At the r2SCAN level, the (110) surface of Ba4P2O (space group Cmce) (16.2 Å film) shows a calculated band gap of 1.3 eV. According to HSE06, an In-on-Au substitution (InAu) in BaAuGe (space group P213) (substituted fraction x = 1/8) has a density of states within about 0.4 eV of the Fermi level of 0.396 states/eV per atom.